According to GFN1-xTB (tight binding), ZrGeSi4N8 (No. 6) (remark: doubtful: the cell and its end members may not have kept one structure) has a formation energy referenced to the Pm phases of GeSi2N4 and ZrSi2N4 of -187.7 meV atom⁻¹.